{"formula": "AlGa7As8", "sg": "No. 216", "case": "P_i, ordered alloy", "xc": "DD-RSH-CAM", "shortest P–Ga bond length, q = +1 [Å]": 2.23, "shortest P–As bond length, q = 0 [Å]": 2.29, "shortest P–Ga bond length, q = -1 [Å]": 2.25}